Computed values

crystal; space group; theory; result
tetragonal HfCo₂Ag; P4/mmm; GGA-PBEsol; "near-Fermi-level density of states (DOS, window half-width ≈ 0.2 eV) 0.785 states/eV per atom; average Fermi velocity 2.088 10⁵ m/s; spin polarization around the Fermi energy -83.99 %; GH 93.06 GPa; E_Hill 239.5 GPa; single-crystal elastic constant C11 287.1 GPa"
cubic NbW₂; Fd3̄m; r2SCAN+rVV10; near-Fermi-level density of states (DOS, window half-width ≈ 0.2 eV) 1.003 states/eV per atom